PBEsol predicts that ZrGe₇O₁₆ in C2, monoclinic has a formation energy of -1.84 eV per atom.